Simulation summary

Crystal, Symmetry, Theory, Result
Na6VBr8, Fm-3m, r²SCAN+U+rVV10 shifted to the HSE06 gap, "direct absorption onset at α = 10 μm⁻¹ 6.17 eV; α_direct at λ = 589 nm 0.00 per μm; ideal solar cell efficiency η (thickness L = 0.5 μm, direct absorption) 0.0 %"
Fr2AgCmBr6, Fm-3m, r²SCAN+rVV10 shifted to the HSE06 gap, "direct absorption onset at α = 10 μm⁻¹ 5.90 eV; α_direct at λ = 589 nm 0.00 per μm; ideal solar cell efficiency η (thickness L = 0.5 μm, direct absorption) 0.0 %"
sillenite bismuth silicon oxide, -, r²SCAN shifted to the HSE06 gap, "direct absorption onset at α = 10 μm⁻¹ 4.50 eV; α_direct at λ = 589 nm 0.00 per μm; ideal solar cell efficiency η (thickness L = 0.5 μm, direct absorption) 0.0 %"
Cs2AgI5, Fmmm, r²SCAN+rVV10 shifted to the HSE06 gap, "direct absorption onset at α = 10 μm⁻¹ 1.79 eV; ideal solar cell efficiency η (thickness L = 0.5 μm, direct absorption) 26.4 %"
Fr2TlYI6, Fm-3m, r²SCAN+rVV10 shifted to the HSE06 gap, "direct absorption onset at α = 10 μm⁻¹ 4.43 eV; α_direct at λ = 589 nm 0.00 per μm; ideal solar cell efficiency η (thickness L = 0.5 μm, direct absorption) 0.1 %"
CsBC3BrF9, P213, r²SCAN shifted to the HSE06 gap, "direct absorption onset at α = 10 μm⁻¹ 8.97 eV; α_direct at λ = 589 nm 0.00 per μm; ideal solar cell efficiency η (thickness L = 0.5 μm, direct absorption) 0.0 %"
Rb2GaWF6, Fm-3m, r²SCAN+U shifted to the HSE06 gap, "direct absorption onset at α = 10 μm⁻¹ 4.31 eV; α_direct at λ = 589 nm 0.00 per μm; ideal solar cell efficiency η (thickness L = 0.5 μm, direct absorption) 0.9 %"
Rb2KAlF6, Fm-3m, r²SCAN shifted to the HSE06 gap, "direct absorption onset at α = 10 μm⁻¹ 9.97 eV; α_direct at λ = 589 nm 0.00 per μm; ideal solar cell efficiency η (thickness L = 0.5 μm, direct absorption) 0.0 %"